Calculated properties

According to Boltzmann equation in r2SCAN+rVV10, Y2SnSe in I4_1/amd, no. 141 has a fractional contribution of intermode tunnelling to κph at room temperature from the phonon Boltzmann equation in r2SCAN of 2.30 % and an average phonon broadening relative to mode frequency at room temperature from the BTE with the r2SCAN functional of 0.63 %. At the DFT-HSE06 level, Na2InAlTe4 in I-42m, no. 121 shows a heat of formation of -0.76 eV atom⁻¹. At the DFT-r2SCAN level, Nb3Bi(221) in Pm-3n, no. 223 shows a surface energy γ of 1.89 J m⁻². At the DFT-r2SCAN level, the (105) surface of Sc5As4S in Immm shows a surface energy γ of 0.70 J m⁻².